Calculated properties

When orthorhombic Mg3GaSn4 in Pmmm is calculated with DFT-r2SCAN, the N(EF) with SOC is 0.40 per eV per atom.